Simulation summary

DFT-r2SCAN run on beta-erbium disilicate, at 600 K finished: lattice heat conductivity = 4.0 W/m-K, lattice contribution to thermal conductivity in the isotopically pure limit = 4.0 W/m-K, lattice thermal conductivity including grain-boundary scattering (100 nm grains) = 3.0 W/m-K, phonon thermal diffusivity = 1.4 mm²/s, CV/V = 2.88 MJ/(m³ K), mode-heat-capacity-weighted average anharmonic linewidth as a percentage of frequency = 3.9